First-principles data

- copper (space group Fm3̄m, No. 225), Ag_Cu–F_Cu defect pair, 108-atom host supercell: PBEsol on rescaled r2SCAN geometries (remark: the same calculation in r2SCAN missed its lab check on indium's pairs in Cu and Ag) binding energy (of the most stable configuration found, positive if they attract) 0.159 eV